First-principles data

We ran r2SCAN meta-GGA on a pair made of beryllium at the indium position and phosphorus on the indium site in zinc-blende InP (F-43m, No. 216) (charge -1, Cs symmetry, local vibrational mode: the 9th highest of 13 found about its light atoms, in a phonon gap) (remark: further local modes may be missing; the cell may be too small) and found that its share of the mode's kinetic energy (on a P 2.26 Å from the defect's Be, the higher in share of 2 such) is 0.03 and its share of the mode's kinetic energy (on a P 2.26 Å from the defect's Be, the lower in share of 2 such) is 0.02.
When gaseous Cr(CO)4(PMe3) (name: tetracarbonyl(trimethylphosphine)chromium) is calculated with G0W0@ωB97X-D3(BJ)//ωB97X-D3(BJ) (remark: not checked against measurements), the binding energy of occupied level 25 (counted from the highest, with levels of like energy grouped) is 33.4 eV and the binding energy of occupied level 26 (counted from the highest, with levels of like energy grouped) is 34.0 eV.
When the reaction Ti(N(CH3)2)3(Cp)* → Ti(N(CH3)2)2(Cp)* + N(CH3)2* on Si-terminated C54-TiSi2(111) precovered with 8.8 Cl per nm² (1.82 nm² cell) is calculated with harmonic transition-state theory on RPBE//rev-vdW-DF2 (remark: the surface itself rearranges; the layer rearranges into a lower form than its reference; an adsorbed state may be short-lived; counts from the reactant's rearranged layer; the top may be too high, as its layer is in a higher form than the reactant's; may include a further rebuilding of the surface; may be too fast, as any rise to the separated fragments isn't counted; the reactant is unbound in this method, so this means little), the log10 of the forward rate constant in s⁻¹ (200 °C) is -16.9, the log10 of the forward rate constant in s⁻¹ (300 °C) is -12.1 and the log10 of the forward rate constant in s⁻¹ (400 °C) is -8.8.
We ran RPBE//r2SCAN+rVV10 on the removal of one surface atom as SiF4(g) on F-covered α-quartz SiO2(0001) (9.7 F nm⁻²) with 0.7 HF nm⁻² adsorbed (1.44 nm² cell) (remark: not checked against measurements; a rebuilt layer, which a real surface needn't reach; an upper bound) and found that its removal energy (at the easiest site found, with any ligands taken from the surface) is 0.76 eV.
When SiH2I2* → SiH2I* + I* on tetragonal WSi2(112), Si-terminated, 9.6 CO nm⁻² precoverage (1.24 nm² cell) is calculated with harmonic transition-state theory on r2SCAN+rVV10//rev-vdW-DF2 (remark: the same calculation in rev-vdW-DF2 missed its lab check on clean surfaces' barriers; the layer has a lower arrangement that the search missed; the barrier may be too high, as the path starts above the reactants' lowest state; the surface itself rearranges; counts from the reactant's rearranged layer; the top may be too high, as its layer is in a higher form than the reactant's; the search may have missed a lower arrangement of the layer; may include a further rebuilding of the surface; the layer is metastable; only an estimate, as no saddle converged), the log10 of the reaction probability per collision from the gas (300 °C, if the layer doesn't block it) is -14.2.
When an O atom (bonded to 2 W at 2.02 to 2.12 Å, 1 Zr at 2.17 Å and 1 La at 2.49 Å; bonded to the added La; 1.4 Å outside the electrode's outer plane that the polarization points towards) at La on Zr's site (2.7 Å into the orthorhombic Hf0.5Zr0.5O2 from the electrode's outer plane that the polarization points towards) in a stack of slab of orthorhombic Hf0.5Zr0.5O2 between the (001) faces of two tungsten electrodes, with a further 6.0 O atoms per square nanometre is calculated with r2SCAN meta-GGA (remark: one small model of the interface; the stack has a lower, rebuilt form; includes a wider rearrangement of the stack), the Bader charge of O (ground state) is -1.27 e.
When tellurium at the sulfur position in ordered GeSe0.75S0.25 (P-1, No. 2) (an ordered alloy) is calculated with DD-RSH-CAM, the distance from the Te atom to its nearest neighbour, Ge (charge 0) is 2.72 Å and the displacement of the Te atom from the lattice site (charge 0) is 0.17 Å.
When an ordered monolayer of the thiol C6H5F9S (R-SH → RS* + ½ H2, R = 1H,1H,2H,2H-perfluorohexyl) on pristine NiAl(110) (2.47 molecules per nm², 2 per cell) is calculated with optB88-vdW on rev-vdW-DF2 geometries (remark: not checked against measurements; noisy by about 0.05 eV), the work function of the uncoated surface is 4.87 eV.
We ran HSE06 on r2SCAN geometries on an In atom (bonded to 5 O at 2.08 to 2.34 Å) in amorphous oxide of In and Zn in the atomic ratio 5:1 (defect-free, quenched sample 6) (remark: such values missed their lab check, which had only other elements; a learned potential made the glass) and found that its quadrupole coupling C_Q of ¹¹⁵In is 152 MHz.
We ran PBEsol on HSE06 geometries on Co on C's site in C (Fd-3m) (charge 0, spin 1/2, about C2v symmetry, nucleus: C with 4 C at 1.52 to 1.55 Å, 3.91 Å from the atom with the most spin, mean of 2 alike) and found that its isotropic ¹³C hyperfine coupling a is 24.8 MHz, its axial ¹³C hyperfine coupling b (A∥ = a + 2b) is 2.99 MHz and its net spin on the atom (in its Voronoi cell) is 0.024 electrons.
When an α-PbO2-type TiO2 supercell (16 formula units) containing 1 W_Ti and 2 N_O substitutional defects (lowest arrangement found, stress-free) is calculated with DFT-LDA (remark: the same calculation in r2SCAN+rVV10 missed its lab check; these methods wrongly put other TiO2 phases below rutile; the α-PbO2-type cell's phonons weren't tested), the energy relative to the rutile phase is -23.6 meV per formula unit.
We ran harmonic transition-state theory on r2SCAN+rVV10//rev-vdW-DF2 on NH3* → NH2* + H* on Cp-precovered Ir(111) (1.2 Cp/nm²) (1.61 nm² cell) (remark: the same calculation in rev-vdW-DF2 missed its lab check on clean surfaces' barriers; any barrier to entering the layer is left out) and found that its log10 of the reaction probability per collision from the gas (300 °C, if the layer doesn't block it) is -3.2.
When Pt–F bond scission of PtF* to Pt* + F* over Pt(111) is calculated with optB88-vdW//rev-vdW-DF2 (remark: this method puts whole depositions too far uphill), the reaction energy (each species adsorbed separately) is 0.91 eV.
We ran r2SCAN+rVV10 on Al substituting for Ni at the coincidence interface of Pnma NiSi(010) with two sheets of graphene (one solute atom per 1.13 nm², matched at 4:21 surface cells, rotated by 12.6°, graphene strained by 2.4% and 1%) (remark: not checked against measurements; an idealized interface, with no sites tried inside the graphene) and found that its free-surface segregation energy from a substitutional site in bulk NiSi (negative if bound) (solute on the graphene fracture surface) is 0.78 eV.
When the reaction Hf(Me2amd)* + F* + H(Me2amd)(g) → Hf(Me2amd)2* + HF(g) (Me2amd = N,N'-dimethylacetamidinate) at the added Hf atom (originally bonded to 6 F) on HfF4(100) with a single extra HfF4 formula unit (1.52 nm² cell) is calculated with rev-vdW-DF2//r2SCAN+rVV10 (remark: not checked against measurements), the reaction energy of the ligand's uptake is 0.02 eV.
When manganese in an interstitial position in Ti3SiC2 (P63/mmc, No. 194) is calculated with RPBE on r2SCAN geometries (remark: not checked against measurements), the solution energy (against bulk Mn) is 1.27 eV.
When a pair made of gallium at the hafnium position and tungsten at the hafnium position in ordered Hf0.5Zr0.5O2 (Pc, No. 7) (polar orthorhombic phase, Hf and Zr in alternate (001) planes, charge 0, spin 1/2, about C1 symmetry, nucleus: O with 1 Ga at 2.07 Å, 2 Zr at 2.17 to 2.32 Å and 1 W at 2.21 Å, 2.21 Å from the atom with the most spin) is calculated with HSE06 hybrid DFT, the isotropic ¹⁷O hyperfine coupling a is -1.50 MHz, the axial ¹⁷O hyperfine coupling b (A∥ = a + 2b) is -4.05 MHz, the quadrupole coupling eQVzz/h of ¹⁷O is -1.91 MHz, the field-gradient asymmetry η is 0.57, the net spin on the atom (in its Voronoi cell) is 0.029 electrons and the net p spin on the atom (in its PAW sphere) is 0.011 electrons.
When silicon at the arsenic position in luzonite-type Ga0.75Al0.25As (an ordered alloy, in the growth that favours it most, with chemical potentials relative to the elements of 0 eV for Si and -0.9 eV for As) is calculated with r2SCAN with HSE06 band edges (remark: not checked against measurements), the formation energy with Fermi level at valence band top (charge 0) is 1.16 eV, the formation energy with Fermi level at valence band top (charge -1) is 1.27 eV and the formation energy with Fermi level in mid gap is 0.43 eV.
We ran HSE06 on r2SCAN geometries on an In atom (bonded to 5 O; to 6 O without the defect; 2.57 Å from the defect) at an O vacancy holding two H (charge +2; as one H on metal and a hydroxyl; the missing O was bonded to 3 In and 1 Zn; nearest metals In at 2.1 Å, In at 2.1 Å, In at 2.6 Å, Zn at 2.9 Å and In at 3.2 Å) in amorphous oxide of In and Zn in the atomic ratio 2:1 (remark: such values missed their lab check, which had only other elements; a learned potential made the glass) and found that its quadrupole coupling C_Q of ¹¹⁵In is 305 MHz.
We ran r2SCAN meta-GGA on decohesion at a (10-10) layer of oxygen atoms substituting for nitrogen in TaN (P-6m2, No. 187) (WC-type structure, 2.95 O per nm² or 1 per 4 primitive cells of the plane, neutral cell, cut between atomic planes 1.70 Å apart, with N outermost on one side and Ta on the other, with O on the relaxed surface after cleaving, on the side cut with N outermost) (remark: r2SCAN probably overstates the clean faces' magnetism) and found that its Bader charge of O is -1.30 e, its shortest O-Ta distance is 2.192 Å and its height of O above the outermost host atom is 0.01 Å.
We ran ωB97M-V/SMD//B3LYP-D4 on the second intermediate in the aqueous cleavage of the Si-N bond of Si(NHSiH3)2(NH2)-NHSiH3 (a cluster model of silicon nitride) by HF with HCl (3 further explicit waters, etchant at 1 mol/L, its parts already together, associative path; at this point: adduct) and found that its Si-N Wiberg bond order (bond to the leaving group) is 0.81, its intrinsic atomic orbital charge on the central Si is 1.76 e, its intrinsic atomic orbital charge on the leaving N is -1.17 e and its Si-F Wiberg bond order (new bond) is 0.45.
We ran PBE0-D3(BJ)//ωB97X-D3(BJ) on the post-reaction complex for the gas-phase ligand metathesis HfHI3 + SiH4 → HfH2I2 + SiH3I (singlet) (remark: not checked against measurements) and found that its enthalpy at 298 K relative to the separated reactants is 80.1 kJ/mol.
We ran DFT (PBEsol) on Ti at the Σ3 (111)[1-10] symmetric tilt grain boundary in bcc W (1.44 solute atoms per nm²) (remark: the same calculation in r2SCAN missed its lab check; the solute's site lies off the boundary plane) and found that its segregation energy from its most stable site in bulk W (negative if bound) (most stable site) is 0.21 eV.
We ran RPBE on PtSi (Pnma) (MnP-type structure, axes b < a < c, in tension along [100], other stresses relaxed) (remark: the same calculation in r2SCAN missed its lab check; in r2SCAN the structure is unstable, or nearly so, even before it's strained; earlier instabilities weren't tested) and found that its ideal tensile strength (first peak of the true stress) is 8.52 GPa.
We ran r2SCAN+rVV10 on the etch step *In + *OH + HCl(g) → *In-Cl + H2O(g) (HCl turning OH into H2O; once the site has reacted with 1 HCl) on bare bixbyite In2O3(111) (1.78 nm² cell) and found that its highest occupied level of the slab (before the step, relative to vacuum) is -6.49 eV, its lowest unoccupied level of the slab (before the step, relative to vacuum) is -5.08 eV, its highest occupied level of the slab (after the step, with any gaseous product gone, relative to vacuum) is -6.75 eV and its lowest unoccupied level of the slab (after the step, with any gaseous product gone, relative to vacuum) is -5.32 eV.
When an In atom (bonded to 5 O and 1 H; to 5 O without the defect; 1.96 Å from the defect) at an O vacancy with one H 3.5 Å away (charge -1; as H on metal; the missing O was bonded to 2 In and 1 Zn; the metals nearest to the vacant site are In at 1.6 Å, Zn at 1.7 Å, Zn at 1.8 Å, In at 3.6 Å and Zn at 4.0 Å) in amorphous In-Ga-Zn oxide (In:Ga:Zn = 2:1:2) is calculated with LAK on r2SCAN geometries (remark: such values missed their lab check, which had only other elements; a learned potential made the glass; metals trap two of the electrons, and in HSE06 such forms are almost never as stable as charge +1), the quadrupole coupling C_Q of ¹¹⁵In is -117 MHz.
We ran ωB97M-V//ωB97X-D3(BJ) on an intermediate of the gas-phase silylation Ir(cod)Cp + SiH4 → Ir(SiH3)(cod) + CpH (singlet, whose only reacting bonds are the old Ir-C and the new Ir-Si; cod: 1,5-cyclooctadiene) (remark: not checked against measurements) and found that its enthalpy at 298 K relative to the separated reactants is 51.9 kJ/mol.
We ran r2SCAN meta-GGA on an O atom (bonded to 1 Si at 1.66 Å, 1 Al at 1.88 Å and 1 Ru at 2.20 Å; bonded to the added Al; 1.6 Å into the amorphous SiO2 from the electrode's outer plane) at Al on Ru's site (in the electrode's outer plane) in a stack of Ru(0001)/a-SiO2/Ru(0001) MIM structure with 1.1 added oxygen atoms per nm² (remark: one small model of the interface) and found that its Bader charge of O (ground state) is -1.60 e and its gain of electrons on the atom with a core hole (in the bands within about 1 eV of the Fermi level) is -0.03.
We ran transition-state theory with Eckart tunneling on ωB97M-V//ωB97X-D3(BJ) on the gas-phase ligand exchange SiHCl3 + Si(CH3)3(N(CH3)2) → SiHCl2N(CH3)2 + SiCl(CH3)3 (remark: not checked against measurements; part of the path wasn't followed, so the barrier may be higher) and found that its log10 of the rate constant in cm³ molecule⁻¹ s⁻¹ (100 °C, high-pressure limit) is -29.6, its log10 of the rate constant in cm³ molecule⁻¹ s⁻¹ (200 °C, high-pressure limit) is -27.0, its log10 of the rate constant in cm³ molecule⁻¹ s⁻¹ (300 °C, high-pressure limit) is -25.2 and its log10 of the rate constant in cm³ molecule⁻¹ s⁻¹ (400 °C, high-pressure limit) is -23.9.
When N_O near the a-Al2O3/a-InGa3Zn2O8 interface (1.1 Å into the amorphous InGa3Zn2O8 from interface 1, at a site bonded to 2 Ga + 1 In) is calculated with HSE06 hybrid DFT (remark: one site in one model), the net spin moment (charge state 0) is 1 μB, the length of the N atom's shortest bond, to Ga (charge state 0) is 1.919 Å, the intrinsic atomic orbital (IAO) charge of the N atom (charge state 0) is -0.60 e and the largest Hirshfeld spin of one atom, on N (charge state 0) is 0.78 μB.
We ran DFT-LDA on monolayer α-In2Se3-type GaInSe3 whose planes run Se, Ga, Se, In, Se from the bottom (relaxed from a polar start, fourfold metal below and sixfold above) (remark: not checked against measurements) and found that its lattice constant is 3.877 Å, its thickness between its outer atomic planes is 6.43 Å, its height of the middle anion above the metals' mean is 0.314 Å, its out-of-plane 2D polarization (positive upward) is -11.50 pC/m and its electrostatic potential step (vacuum above minus below) is -1.298 V.
When an ordered monolayer of the amine C6H7N (R-NH2 → RNH2*, R = phenyl) on bare rutile TiO2(110) (3.49 molecules per nm², 2 per cell) is calculated with r2SCAN+rVV10 on rev-vdW-DF2 geometries (remark: not checked against measurements; sensitive to the slab's thickness), the reaction energy per molecule (from the uncoated surface and the gas, negative if favourable) is -1.55 eV.